DFT results

O vacancy near the interface of SiO2 on Si3N4, at a depth of 5.2 Å in amorphous SiO2 from interface 2, 2-fold coordinated by Si
functional: DFT-HSE06
remark: one site in one model; shallow levels aren't counted
stable charge with the Fermi level at the VBM of amorphous Si3N4: 2 e
stable charge with the Fermi level at the CBM of amorphous Si3N4: 0.00 e